Calculated properties

PBEsol predicts that Sr2TiRuO6 (P4/mmm) (-1.2% biaxial strain in the (100) plane) has a magnetic moment of 0.1 μB/atom.